{"formula": "CaF₂", "sg": "P4₂/mnm", "xc": "DFT (LDA)", "relative energy (fluorite-type polymorph taken as zero) [meV per atom]": 105.2}
{"formula": "cubic BaF2", "sg": "Fm-3m", "case": "started as C2/m", "xc": "PET-MAD-S 1.6 (machine-learned potential)", "relative energy (fluorite-type polymorph taken as zero) [meV per atom]": 0.790}
{"formula": "PbF₂", "sg": "P4₂/mnm", "xc": "hybrid DFT (HSE06)", "remark": "doubtful: it includes the strain energy of another functional's geometry", "relative energy (fluorite-type polymorph taken as zero) [meV per atom]": 56.47}